With DFT-r2SCAN, we obtain for CaNi<sub>2</sub>SiAs (#107) an ε<sub>2</sub>^inter(0.5 eV) of 54, an ε<sub>2</sub>^inter(0.75 eV) of 32, an ε<sub>2</sub>^inter(1 eV) of 18, an ε<sub>2</sub>^inter(1.25 eV) of 15, an ε<sub>2</sub>^inter(1.5 eV) of 12 and an ε<sub>2</sub>^inter(2 eV) of 8.1.

Calculations on CrIn2TeO8 (Cmmm, no. 65) with DFT-r2SCAN yield a magnitude of the Cr spin magnetic moment with spin-orbit coupling of 1.70 μB.

With r²SCAN+rVV10 shifted to the HSE06 gap, we obtain for C6H11NO3S (C2) a RI at 589 nm (close to the ab-plane normal) of 1.57, a n (E ∥ b, λ = 589 nm) of 1.66 and a RI at 589 nm (vibration direction 8° from a) of 1.67.

With r²SCAN+rVV10, we obtain for Sr<sub>4</sub>SnSe<sub>5</sub> (#79) a Sn–Se nearest-neighbor distance of 2.76 Å and a Sr–Se nearest-neighbor distance of 3.09 Å.